Relaxed structures from a DFT study of Al substituting for Si at the coincidence interface of C54 TiSi2(001) with bcc Ta(110)

They can include metastable forms and reference structures, such as a clean host or a free molecule. Learned potentials proposed many of the starting structures, and made any amorphous part.

A slab (AlSi71Ta60Ti36), relaxed in r2SCAN with the first 33 atoms held:
168
Lattice="7.1153 4.1324 0 -7.2 12.3972 0 0 0 33.49" pbc="T T F"
Ta 2.035 4.507 12.971
Ta -0.79 9.544 13.303
Ta -2.353 11.867 13.297
Ta -1.022 14.981 13.343
Ta 0.564 1.54 13.354
Ta 3.406 1.986 13.377
Ta -0.773 4.052 13.422
Ta 4.842 4.965 13.412
Ta -2.115 6.433 13.356
Ta 0.659 7.025 13.376
Ta 3.507 7.469 13.354
Ta -3.633 8.828 13.431
Ta 0.491 12.584 13.43
Ta 2.095 10.055 13.56
Ta -5.242 11.346 13.56
Si 4.44 3.232 15.46
Si -0.367 5.791 15.47
Si -2.848 10.268 15.456
Si -0.292 11.151 15.455
Si 2.057 1.671 15.593
Ti 2.036 4.512 15.587
Si -3.042 7.256 15.608
Si 2.013 7.353 15.588
Si -0.079 14.169 15.589
Si -0.278 2.968 15.663
Ti 6.833 4.409 15.73
Si 4.355 6.055 15.655
Ti -0.439 8.493 15.702
Ti 4.353 8.743 15.731
Ti -2.695 12.928 15.699
Ti 1.993 12.774 15.815
Si 1.973 9.988 16.05
Si -5.097 11.433 16.051
Ta 1.314 2.972 6.507
Ta 4.163 3.527 6.511
Ta -0.099 5.486 6.513
Ta 2.75 6.041 6.508
Ta 5.59 6.573 6.518
Ta -1.557 7.955 6.532
Ta 1.311 8.522 6.531
Ta 4.16 9.089 6.517
Ta -2.995 10.424 6.543
Ta -0.142 10.983 6.543
Ta 2.704 11.539 6.54
Ta -4.448 12.887 6.529
Ta -1.579 13.453 6.53
Ta 1.274 14.001 6.538
Ta -0.18 16.454 6.515
Ta 0.605 1.456 8.72
Ta -0.818 3.963 8.709
Ta 2.032 4.506 8.686
Ta 4.882 5.051 8.707
Ta -2.239 6.445 8.746
Ta 0.606 7.007 8.72
Ta 3.459 7.557 8.721
Ta -0.834 9.474 8.749
Ta -2.303 11.934 8.747
Ta -3.742 14.402 8.717
Ta -0.898 14.964 8.743
Ta -3.698 8.911 8.771
Ta 2.022 10.036 8.766
Ta -5.159 11.373 8.764
Ta 0.561 12.497 8.77
Ta 1.278 2.922 10.995
Ta 4.162 3.523 11.012
Ta 6.998 4.078 11.043
Ta -0.098 5.489 11.017
Ta 2.787 6.09 10.993
Ta 5.591 6.574 11.049
Ta -1.533 7.944 11.042
Ta 4.182 9.068 11.048
Ta -1.605 13.462 11.036
Ta 1.333 8.558 11.071
Ta -3.012 10.414 11.061
Ta -0.126 10.993 11.063
Ta 2.705 11.528 11.11
Ta -4.469 12.851 11.068
Ta 1.272 14.013 11.108
Si 3.283 3.85 17.74
Si 0.789 5.18 17.743
Ti -1.57 14.867 17.748
Ti 0.878 2.433 17.833
Si -1.467 3.822 17.82
Si 5.544 5.214 17.805
Ti -1.559 6.551 17.77
Ti 3.195 6.597 17.829
Si 0.837 7.955 17.814
Si -1.628 9.285 17.806
Si -1.499 12.129 17.793
Si -3.97 13.46 17.813
Si -3.901 7.971 17.91
Ti 0.726 10.726 17.949
Si -6.334 12.121 17.946
Si 0.767 13.447 17.898
Si 3.202 9.302 17.952
Ti -3.856 10.692 17.955
Si 5.643 3.846 19.937
Si 3.169 5.166 19.941
Si -1.616 13.469 19.929
Si 0.833 1.083 20.005
Ti 3.229 2.467 19.952
Si 0.878 3.866 19.958
Si -1.597 5.178 19.989
Ti 0.834 6.558 19.958
Ti 5.584 6.577 19.973
Si -1.51 7.956 19.952
Si 3.245 7.952 20.019
Si 0.792 9.276 19.996
Ti -1.562 10.714 19.962
Ti 3.196 10.704 20.03
Si -3.908 12.138 20.004
Si 0.848 12.107 20.028
Ti 0.813 14.84 20.016
Si -3.955 9.305 20.05
Si -0.306 1.775 22.095
Si 1.999 3.145 22.101
Ti -0.343 4.519 22.139
Ti 4.409 4.506 22.083
Si 2.072 5.899 22.11
Si -0.413 7.245 22.126
Si 4.368 7.236 22.141
Ti -2.718 8.633 22.138
Ti 2.006 8.627 22.129
Si -5.075 10.046 22.137
Si -0.339 10.043 22.077
Si -2.787 11.382 22.113
Si 2.001 11.428 22.125
Ti -5.152 12.775 22.115
Ti -0.387 12.796 22.088
Si -2.742 14.167 22.085
Si -0.451 15.509 22.079
Si -2.687 5.912 22.185
Si 2.063 1.776 24.234
Si 4.354 3.11 24.222
Ti 6.802 4.471 24.196
Ti -0.212 8.735 24.221
Si 2.124 10.108 24.19
Si -0.362 11.414 24.195
Si -0.333 14.17 24.225
Si -0.35 3.086 24.252
Ti 2.011 4.527 24.31
Si 4.471 5.84 24.262
Si -0.325 5.944 24.257
Si 1.977 7.215 24.281
Si -2.674 9.993 24.285
Si -5.169 11.391 24.283
Ti -2.754 12.789 24.261
Ti 1.991 12.81 24.268
Ti 4.37 8.567 24.363
Al -2.725 7.317 24.563
Si 2.4 8.772 26.225
Si -1.706 5.806 26.288
Ti 0.846 10.751 26.325
Si -1.415 12.001 26.301
Si -4.097 13.481 26.342
Ti -1.637 14.733 26.332
Ti 0.817 2.312 26.405
Si -1.485 3.392 26.392
Si 3.24 3.67 26.428
Si 5.614 4.957 26.388
Ti 3.233 6.356 26.402
Ti 0.345 7.226 26.378
Si -1.543 9.422 26.419
Ti -3.86 10.758 26.385
Si -6.383 12.026 26.386
Si 0.749 13.543 26.404
Si -4.3 8.244 26.759
Si 1.182 4.77 26.921

A slab (AlSi71Ta60Ti36), relaxed in r2SCAN with the first 33 atoms held:
168
Lattice="7.1153 4.1324 0 -7.2 12.3972 0 0 0 33.49" pbc="T T F"
Ta 2.035 4.507 12.971
Ta -0.79 9.544 13.303
Ta -2.353 11.867 13.297
Ta -1.022 14.981 13.343
Ta 0.564 1.54 13.354
Ta 3.406 1.986 13.377
Ta -0.773 4.052 13.422
Ta 4.842 4.965 13.412
Ta -2.115 6.433 13.356
Ta 0.659 7.025 13.376
Ta 3.507 7.469 13.354
Ta -3.633 8.828 13.431
Ta 0.491 12.584 13.43
Ta 2.095 10.055 13.56
Ta -5.242 11.346 13.56
Si 4.44 3.232 15.46
Si -0.367 5.791 15.47
Si -2.848 10.268 15.456
Si -0.292 11.151 15.455
Si 2.057 1.671 15.593
Ti 2.036 4.512 15.587
Si -3.042 7.256 15.608
Si 2.013 7.353 15.588
Si -0.079 14.169 15.589
Si -0.278 2.968 15.663
Ti 6.833 4.409 15.73
Si 4.355 6.055 15.655
Ti -0.439 8.493 15.702
Ti 4.353 8.743 15.731
Ti -2.695 12.928 15.699
Ti 1.993 12.774 15.815
Si 1.973 9.988 16.05
Si -5.097 11.433 16.051
Ta 1.314 2.972 6.507
Ta 4.163 3.527 6.511
Ta -0.099 5.486 6.513
Ta 2.75 6.041 6.507
Ta 5.59 6.573 6.518
Ta -1.557 7.955 6.532
Ta 1.311 8.522 6.531
Ta 4.16 9.089 6.517
Ta -2.995 10.424 6.543
Ta -0.142 10.983 6.543
Ta 2.704 11.539 6.539
Ta -4.448 12.887 6.529
Ta -1.579 13.453 6.53
Ta 1.275 14.001 6.538
Ta -0.18 16.454 6.515
Ta 0.605 1.456 8.719
Ta -0.818 3.963 8.709
Ta 2.033 4.506 8.686
Ta 4.882 5.051 8.707
Ta -2.239 6.445 8.746
Ta 0.606 7.007 8.72
Ta 3.459 7.557 8.721
Ta -0.834 9.474 8.749
Ta -2.303 11.934 8.747
Ta -3.742 14.402 8.717
Ta -0.898 14.964 8.742
Ta -3.698 8.911 8.771
Ta 2.022 10.036 8.766
Ta -5.159 11.373 8.764
Ta 0.561 12.497 8.77
Ta 1.278 2.922 10.995
Ta 4.162 3.523 11.012
Ta 6.998 4.079 11.043
Ta -0.098 5.489 11.016
Ta 2.787 6.09 10.993
Ta 5.591 6.574 11.049
Ta -1.533 7.944 11.042
Ta 4.183 9.068 11.048
Ta -1.605 13.463 11.036
Ta 1.333 8.558 11.07
Ta -3.012 10.414 11.061
Ta -0.126 10.994 11.062
Ta 2.705 11.528 11.11
Ta -4.469 12.851 11.068
Ta 1.272 14.013 11.108
Si 3.285 3.851 17.743
Si 0.79 5.176 17.741
Ti 0.879 2.433 17.837
Si -1.466 3.812 17.817
Si 5.541 5.21 17.812
Ti -1.56 6.551 17.763
Ti 3.195 6.593 17.829
Si 0.837 7.954 17.81
Si -1.629 9.284 17.802
Si -1.501 12.132 17.794
Si -3.969 13.464 17.815
Ti -1.568 14.869 17.755
Si -3.9 7.973 17.904
Si 3.205 9.3 17.948
Ti 0.726 10.727 17.949
Si -6.33 12.125 17.95
Si 0.769 13.451 17.9
Ti -3.854 10.696 17.953
Si -1.502 7.949 19.944
Si -1.616 13.469 19.938
Si 0.829 1.084 20.017
Ti 3.227 2.469 19.958
Si 5.646 3.846 19.95
Si 0.886 3.865 19.966
Si -1.578 5.168 19.963
Si 3.17 5.169 19.95
Ti 0.841 6.557 19.951
Ti 5.589 6.577 19.984
Si 3.245 7.95 20.014
Si -3.963 9.304 20.035
Si 0.79 9.275 19.992
Ti -1.564 10.71 19.955
Ti 3.19 10.706 20.015
Si -3.911 12.138 20.006
Si 0.835 12.112 20.028
Ti 0.805 14.844 20.024
Si -0.301 1.775 22.126
Si 1.999 3.142 22.116
Ti -0.343 4.531 22.144
Ti 4.411 4.516 22.093
Si -2.668 5.9 22.122
Si 2.058 5.913 22.127
Si -0.388 7.218 22.113
Si 4.37 7.258 22.134
Ti -2.724 8.622 22.121
Ti 2.009 8.636 22.123
Si -5.085 10.027 22.12
Si -0.347 10.027 22.078
Si -2.784 11.372 22.104
Si 1.971 11.396 22.105
Ti -5.14 12.784 22.121
Ti -0.396 12.787 22.113
Si -2.738 14.186 22.083
Si -0.441 15.525 22.114
Si 4.368 3.122 24.234
Si 4.427 5.892 24.234
Si -2.868 7.24 24.24
Ti -0.298 8.672 24.211
Si 2.031 10.088 24.229
Si -5.094 11.358 24.248
Si -0.416 11.38 24.234
Ti -2.747 12.792 24.228
Ti 1.99 12.774 24.233
Si -0.327 14.171 24.246
Si 2.101 1.767 24.264
Si -0.342 3.128 24.264
Ti 2.001 4.537 24.32
Ti 6.83 4.481 24.273
Si -0.348 5.954 24.318
Si 1.995 7.28 24.282
Ti 4.368 8.633 24.334
Si -2.657 9.974 24.285
Si 5.472 5.117 26.328
Si 2.56 8.939 26.288
Si -1.503 12.107 26.338
Ti -1.574 14.839 26.349
Ti 0.818 2.311 26.393
Si -1.433 3.516 26.378
Si 3.25 3.704 26.445
Al -1.968 6.255 26.386
Ti 3.224 6.418 26.402
Ti 0.537 7.268 26.399
Si -1.602 9.002 26.445
Ti -3.827 10.642 26.376
Ti 0.739 10.723 26.391
Si -6.136 11.933 26.368
Si -3.984 13.449 26.38
Si 0.773 13.463 26.393
Si -4.071 8.011 26.481
Si 1.177 4.788 26.899

A slab (AlSi71Ta60Ti36), relaxed in r2SCAN with the first 33 atoms held:
168
Lattice="7.1153 4.1324 0 -7.2 12.3972 0 0 0 33.49" pbc="T T F"
Ta 2.035 4.507 12.971
Ta -0.79 9.544 13.303
Ta -2.353 11.867 13.297
Ta -1.022 14.981 13.343
Ta 0.564 1.54 13.354
Ta 3.406 1.986 13.377
Ta -0.773 4.052 13.422
Ta 4.842 4.965 13.412
Ta -2.115 6.433 13.356
Ta 0.659 7.025 13.376
Ta 3.507 7.469 13.354
Ta -3.633 8.828 13.431
Ta 0.491 12.584 13.43
Ta 2.095 10.055 13.56
Ta -5.242 11.346 13.56
Si 4.44 3.232 15.46
Si -0.367 5.791 15.47
Si -2.848 10.268 15.456
Si -0.292 11.151 15.455
Si 2.057 1.671 15.593
Ti 2.036 4.512 15.587
Si -3.042 7.256 15.608
Si 2.013 7.353 15.588
Si -0.079 14.169 15.589
Si -0.278 2.968 15.663
Ti 6.833 4.409 15.73
Si 4.355 6.055 15.655
Ti -0.439 8.493 15.702
Ti 4.353 8.743 15.731
Ti -2.695 12.928 15.699
Ti 1.993 12.774 15.815
Si 1.973 9.988 16.05
Si -5.097 11.433 16.051
Ta 1.314 2.972 6.507
Ta 4.163 3.527 6.511
Ta -0.099 5.486 6.513
Ta 2.75 6.041 6.508
Ta 5.59 6.573 6.518
Ta -1.557 7.955 6.532
Ta 1.311 8.522 6.531
Ta 4.16 9.089 6.517
Ta -2.995 10.424 6.543
Ta -0.142 10.983 6.543
Ta 2.704 11.539 6.54
Ta -4.448 12.887 6.529
Ta -1.579 13.453 6.53
Ta 1.275 14.001 6.538
Ta -0.18 16.454 6.515
Ta 0.605 1.456 8.72
Ta -0.818 3.963 8.709
Ta 2.033 4.506 8.686
Ta 4.882 5.051 8.707
Ta -2.239 6.445 8.746
Ta 0.606 7.007 8.72
Ta 3.459 7.557 8.721
Ta -0.834 9.474 8.749
Ta -2.303 11.934 8.747
Ta -3.742 14.402 8.717
Ta -0.898 14.964 8.742
Ta -3.698 8.911 8.771
Ta 2.022 10.036 8.766
Ta -5.159 11.373 8.764
Ta 0.561 12.497 8.77
Ta 1.278 2.922 10.995
Ta 4.162 3.523 11.012
Ta 6.998 4.079 11.043
Ta -0.098 5.489 11.016
Ta 2.787 6.09 10.993
Ta 5.591 6.574 11.049
Ta -1.533 7.944 11.042
Ta 4.183 9.068 11.048
Ta -1.605 13.463 11.036
Ta 1.333 8.558 11.07
Ta -3.012 10.414 11.061
Ta -0.126 10.993 11.062
Ta 2.705 11.528 11.11
Ta -4.469 12.851 11.068
Ta 1.272 14.013 11.108
Si 3.286 3.851 17.744
Si 0.79 5.174 17.744
Ti 0.88 2.434 17.837
Si -1.466 3.811 17.817
Si 5.54 5.211 17.814
Ti -1.56 6.549 17.761
Ti 3.195 6.592 17.83
Si 0.838 7.952 17.811
Si -1.629 9.284 17.8
Si -1.502 12.134 17.795
Si -3.967 13.467 17.816
Ti -1.567 14.871 17.755
Si -3.901 7.973 17.904
Si 3.203 9.297 17.949
Ti 0.725 10.725 17.949
Si 0.77 13.454 17.898
Ti -3.853 10.697 17.951
Si -6.329 12.127 17.951
Si -1.5 7.949 19.936
Si -1.618 13.474 19.937
Si 0.828 1.084 20.021
Ti 3.225 2.472 19.961
Si 5.646 3.848 19.954
Si 0.895 3.862 19.97
Si -1.577 5.166 19.955
Si 3.174 5.166 19.954
Ti 0.843 6.556 19.958
Ti 5.591 6.577 19.99
Si 3.247 7.948 20.017
Si -3.967 9.308 20.033
Si 0.789 9.275 19.994
Ti -1.562 10.708 19.952
Ti 3.193 10.706 20.015
Si -3.915 12.141 20
Si 0.834 12.118 20.021
Ti 0.805 14.847 20.024
Si -0.296 1.775 22.138
Si 1.998 3.13 22.144
Ti -0.348 4.52 22.13
Ti 4.412 4.514 22.103
Si -2.671 5.886 22.117
Si 2.065 5.898 22.135
Si -0.389 7.225 22.108
Si 4.366 7.25 22.14
Ti -2.718 8.622 22.106
Ti 2.002 8.63 22.125
Si -5.087 10.037 22.126
Si -0.343 10.036 22.088
Si -2.781 11.38 22.085
Si 1.958 11.402 22.095
Ti -5.135 12.788 22.124
Ti -0.396 12.791 22.106
Si -2.741 14.196 22.08
Si -0.438 15.53 22.12
Si 4.431 5.889 24.238
Si -2.939 7.244 24.19
Ti -0.284 8.673 24.219
Si -2.659 10.002 24.247
Si 2.033 10.097 24.222
Si -0.418 11.407 24.249
Ti -2.722 12.787 24.182
Ti 2.004 12.773 24.232
Si -0.313 14.167 24.234
Si 2.122 1.752 24.303
Si -0.329 3.137 24.266
Si 4.368 3.1 24.264
Ti 6.841 4.479 24.297
Si -0.281 5.923 24.265
Si 1.992 7.26 24.283
Ti 4.349 8.636 24.342
Si -5.069 11.393 24.277
Ti 2.011 4.537 24.36
Si -1.888 6.344 26.099
Si 5.47 5.141 26.341
Si 2.455 8.895 26.262
Si -1.548 12.151 26.345
Ti -1.462 14.905 26.347
Ti 0.783 2.353 26.408
Si -1.473 3.526 26.36
Ti 3.237 6.442 26.398
Ti 0.479 7.18 26.379
Si -1.548 9.283 26.386
Ti -3.83 10.566 26.387
Ti 0.753 10.765 26.399
Si -6.077 11.96 26.41
Si 0.815 13.491 26.382
Si 3.324 3.695 26.499
Si -4.086 7.977 26.505
Al -3.901 13.434 26.501
Si 1.304 4.774 26.986

A slab (AlSi71Ta60Ti36), relaxed in r2SCAN with the first 33 atoms held:
168
Lattice="7.1153 4.1324 0 -7.2 12.3972 0 0 0 33.49" pbc="T T F"
Ta 2.035 4.507 12.971
Ta -0.79 9.544 13.303
Ta -2.353 11.867 13.297
Ta -1.022 14.981 13.343
Ta 0.564 1.54 13.354
Ta 3.406 1.986 13.377
Ta -0.773 4.052 13.422
Ta 4.842 4.965 13.412
Ta -2.115 6.433 13.356
Ta 0.659 7.025 13.376
Ta 3.507 7.469 13.354
Ta -3.633 8.828 13.431
Ta 0.491 12.584 13.43
Ta 2.095 10.055 13.56
Ta -5.242 11.346 13.56
Si 4.44 3.232 15.46
Si -0.367 5.791 15.47
Si -2.848 10.268 15.456
Si -0.292 11.151 15.455
Si 2.057 1.671 15.593
Ti 2.036 4.512 15.587
Si -3.042 7.256 15.608
Si 2.013 7.353 15.588
Si -0.079 14.169 15.589
Si -0.278 2.968 15.663
Ti 6.833 4.409 15.73
Si 4.355 6.055 15.655
Ti -0.439 8.493 15.702
Ti 4.353 8.743 15.731
Ti -2.695 12.928 15.699
Ti 1.993 12.774 15.815
Si 1.973 9.988 16.05
Si -5.097 11.433 16.051
Ta 1.314 2.973 6.508
Ta 4.163 3.528 6.511
Ta -0.099 5.486 6.513
Ta 2.75 6.041 6.508
Ta 5.589 6.574 6.518
Ta -1.557 7.956 6.532
Ta 1.311 8.523 6.531
Ta 4.159 9.089 6.517
Ta -2.995 10.424 6.543
Ta -0.142 10.984 6.543
Ta 2.704 11.54 6.54
Ta -4.448 12.887 6.529
Ta -1.58 13.453 6.53
Ta 1.274 14.002 6.538
Ta -0.181 16.454 6.515
Ta 0.605 1.457 8.72
Ta -0.818 3.963 8.709
Ta 2.032 4.507 8.686
Ta 4.882 5.051 8.708
Ta -2.239 6.445 8.747
Ta 0.606 7.008 8.72
Ta 3.459 7.557 8.721
Ta -0.834 9.474 8.749
Ta -2.303 11.934 8.747
Ta -3.742 14.403 8.718
Ta -0.898 14.964 8.743
Ta -3.698 8.912 8.771
Ta 2.022 10.037 8.767
Ta -5.159 11.373 8.764
Ta 0.56 12.497 8.77
Ta 1.278 2.923 10.995
Ta 4.162 3.523 11.012
Ta 6.998 4.079 11.043
Ta -0.098 5.489 11.017
Ta 2.787 6.09 10.993
Ta 5.591 6.575 11.049
Ta -1.533 7.944 11.043
Ta 4.183 9.069 11.049
Ta -1.605 13.463 11.037
Ta 1.333 8.558 11.071
Ta -3.012 10.414 11.061
Ta -0.126 10.994 11.063
Ta 2.705 11.528 11.111
Ta -4.469 12.851 11.068
Ta 1.272 14.013 11.108
Si 3.286 3.851 17.741
Si 0.792 5.179 17.741
Ti 0.881 2.434 17.831
Si -1.465 3.817 17.815
Si 5.544 5.213 17.808
Ti -1.558 6.551 17.761
Ti 3.197 6.596 17.831
Si 0.838 7.955 17.814
Si -1.627 9.283 17.809
Si -1.504 12.127 17.798
Si -3.969 13.461 17.816
Ti -1.57 14.867 17.754
Si -3.902 7.968 17.906
Si -6.332 12.123 17.945
Si 0.766 13.447 17.897
Si 3.203 9.302 17.951
Ti -3.856 10.692 17.953
Ti 0.725 10.723 17.952
Si 5.646 3.847 19.943
Si 3.175 5.168 19.949
Si -1.502 7.948 19.944
Si -1.615 13.466 19.937
Si 0.834 1.085 20.003
Ti 3.23 2.469 19.956
Si 0.892 3.865 19.955
Si -1.582 5.172 19.96
Ti 0.841 6.557 19.959
Ti 5.589 6.582 19.977
Si 3.248 7.953 20.021
Si -3.965 9.303 20.037
Si 0.79 9.275 20.003
Ti -1.565 10.706 19.968
Ti 3.194 10.706 20.025
Si -3.912 12.137 20.003
Si 0.833 12.112 20.028
Ti 0.809 14.841 20.014
Si -0.297 1.79 22.096
Si 2.011 3.155 22.115
Ti -0.338 4.528 22.119
Ti 4.425 4.522 22.09
Si -2.666 5.907 22.145
Si 2.077 5.911 22.128
Si -0.384 7.234 22.121
Si 4.376 7.257 22.147
Ti -2.728 8.626 22.117
Ti 2.012 8.635 22.135
Si -5.092 10.024 22.128
Si -0.351 10.014 22.105
Si -2.796 11.365 22.115
Si 1.952 11.393 22.109
Ti -5.151 12.78 22.112
Ti -0.404 12.771 22.111
Si -2.744 14.172 22.083
Si -0.442 15.505 22.087
Si 2.096 1.773 24.249
Si -0.301 3.129 24.247
Si 4.378 3.112 24.215
Ti 6.818 4.489 24.195
Si -2.941 7.287 24.237
Si 2.055 10.087 24.235
Si -5.149 11.376 24.245
Si -0.418 11.361 24.249
Ti -2.754 12.786 24.242
Si -0.337 14.163 24.231
Ti 2.036 4.546 24.342
Si -0.235 5.909 24.254
Si 4.477 5.882 24.253
Si 2.03 7.262 24.289
Ti -0.28 8.653 24.252
Si -2.716 10.008 24.292
Ti 1.961 12.771 24.256
Ti 4.382 8.636 24.356
Si -1.803 6.346 26.062
Si 2.495 8.87 26.281
Si -6.323 11.995 26.341
Si -1.504 12.011 26.349
Ti -1.598 14.782 26.337
Ti 0.846 2.324 26.401
Si -1.432 3.446 26.355
Si 3.324 3.682 26.44
Si 5.63 5.031 26.376
Ti 3.3 6.421 26.411
Ti 0.574 7.097 26.384
Ti -3.97 10.729 26.39
Ti 0.787 10.72 26.393
Si -4.013 13.477 26.351
Si 0.719 13.465 26.411
Al -1.717 9.128 26.515
Si -4.259 8.149 26.673
Si 1.338 4.74 27.007

A slab (AlSi71Ta60Ti36), relaxed in r2SCAN with the first 33 atoms held:
168
Lattice="7.1153 4.1324 0 -7.2 12.3972 0 0 0 33.49" pbc="T T F"
Ta 2.035 4.507 12.971
Ta -0.79 9.544 13.303
Ta -2.353 11.867 13.297
Ta -1.022 14.981 13.343
Ta 0.564 1.54 13.354
Ta 3.406 1.986 13.377
Ta -0.773 4.052 13.422
Ta 4.842 4.965 13.412
Ta -2.115 6.433 13.356
Ta 0.659 7.025 13.376
Ta 3.507 7.469 13.354
Ta -3.633 8.828 13.431
Ta 0.491 12.584 13.43
Ta 2.095 10.055 13.56
Ta -5.242 11.346 13.56
Si 4.44 3.232 15.46
Si -0.367 5.791 15.47
Si -2.848 10.268 15.456
Si -0.292 11.151 15.455
Si 2.057 1.671 15.593
Ti 2.036 4.512 15.587
Si -3.042 7.256 15.608
Si 2.013 7.353 15.588
Si -0.079 14.169 15.589
Si -0.278 2.968 15.663
Ti 6.833 4.409 15.73
Si 4.355 6.055 15.655
Ti -0.439 8.493 15.702
Ti 4.353 8.743 15.731
Ti -2.695 12.928 15.699
Ti 1.993 12.774 15.815
Si 1.973 9.988 16.05
Si -5.097 11.433 16.051
Ta 1.314 2.972 6.507
Ta 4.163 3.527 6.511
Ta -0.099 5.486 6.513
Ta 2.75 6.041 6.508
Ta 5.59 6.573 6.518
Ta -1.557 7.955 6.532
Ta 1.312 8.522 6.531
Ta 4.16 9.089 6.516
Ta -2.995 10.424 6.543
Ta -0.142 10.983 6.543
Ta 2.704 11.539 6.539
Ta -4.448 12.887 6.529
Ta -1.579 13.453 6.53
Ta 1.275 14.002 6.538
Ta -0.18 16.454 6.515
Ta 0.605 1.456 8.719
Ta -0.817 3.963 8.709
Ta 2.033 4.507 8.686
Ta 4.882 5.051 8.707
Ta -2.239 6.445 8.746
Ta 0.606 7.007 8.72
Ta 3.459 7.557 8.721
Ta -0.834 9.474 8.749
Ta -2.303 11.934 8.747
Ta -3.742 14.402 8.717
Ta -0.898 14.964 8.742
Ta -3.698 8.911 8.771
Ta 2.022 10.036 8.766
Ta -5.159 11.373 8.764
Ta 0.561 12.497 8.77
Ta 1.278 2.923 10.995
Ta 4.162 3.523 11.012
Ta 6.998 4.079 11.043
Ta -0.098 5.489 11.016
Ta 2.788 6.09 10.993
Ta 5.591 6.574 11.049
Ta -1.533 7.944 11.042
Ta 4.183 9.068 11.048
Ta -1.605 13.463 11.036
Ta 1.333 8.558 11.07
Ta -3.012 10.414 11.061
Ta -0.126 10.994 11.062
Ta 2.705 11.528 11.11
Ta -4.469 12.851 11.068
Ta 1.272 14.013 11.108
Si 3.285 3.851 17.745
Si 0.789 5.174 17.743
Ti 0.88 2.434 17.838
Si -1.466 3.812 17.818
Si 5.54 5.212 17.814
Ti -1.56 6.55 17.763
Ti 3.194 6.593 17.83
Si 0.837 7.952 17.81
Si -1.63 9.286 17.8
Si -1.504 12.135 17.797
Si -3.968 13.468 17.816
Ti -1.568 14.871 17.755
Si -3.902 7.972 17.902
Si 3.203 9.296 17.948
Ti 0.724 10.725 17.947
Si 0.769 13.454 17.896
Ti -3.853 10.698 17.952
Si -6.329 12.127 17.95
Si -1.504 7.95 19.938
Si -1.623 13.476 19.938
Si 0.83 1.083 20.021
Ti 3.226 2.47 19.963
Si 5.644 3.849 19.953
Si 0.891 3.864 19.97
Si -1.58 5.166 19.96
Si 3.171 5.166 19.952
Ti 0.841 6.557 19.954
Ti 5.589 6.577 19.99
Si 3.249 7.948 20.018
Si -3.965 9.306 20.031
Si 0.79 9.274 19.99
Ti -1.565 10.711 19.956
Ti 3.193 10.704 20.014
Si -3.919 12.142 20.005
Si 0.833 12.115 20.017
Ti 0.802 14.845 20.022
Si -0.297 1.775 22.134
Si 2 3.14 22.133
Ti -0.349 4.52 22.137
Ti 4.411 4.516 22.102
Si -2.676 5.888 22.125
Si 2.063 5.904 22.13
Si -0.393 7.226 22.104
Si 4.364 7.245 22.146
Ti -2.724 8.62 22.111
Ti 1.999 8.629 22.121
Si -5.085 10.034 22.115
Si -0.349 10.026 22.082
Si -2.781 11.389 22.096
Si 1.957 11.397 22.089
Ti -5.136 12.795 22.132
Ti -0.393 12.793 22.096
Si -2.739 14.199 22.099
Si -0.441 15.53 22.117
Si -2.936 7.248 24.212
Ti -0.306 8.675 24.214
Si 2.032 10.089 24.213
Si -5.113 11.364 24.246
Si -0.392 11.392 24.219
Ti -2.74 12.781 24.227
Ti 2.004 12.771 24.22
Si -0.313 14.162 24.228
Si 2.117 1.785 24.308
Si -0.343 3.12 24.259
Si 4.389 3.12 24.26
Ti 1.996 4.542 24.339
Ti 6.835 4.485 24.29
Si -0.3 5.925 24.268
Si 4.409 5.86 24.261
Si 1.97 7.267 24.283
Ti 4.346 8.63 24.347
Si -2.674 10.003 24.254
Si -1.895 6.285 26.109
Si -1.495 3.493 26.348
Si 2.463 8.887 26.263
Si -1.491 12.042 26.303
Ti -1.497 14.758 26.349
Ti 0.747 2.293 26.403
Si 5.425 5.065 26.365
Ti 3.192 6.445 26.401
Ti 0.434 7.229 26.384
Si -1.557 9.367 26.401
Ti -3.853 10.658 26.374
Ti 0.788 10.761 26.391
Si -6.141 11.954 26.367
Si -3.988 13.417 26.415
Si 0.843 13.476 26.384
Si -4.105 8.038 26.528
Al 3.277 3.607 26.586
Si 1.159 4.779 26.901
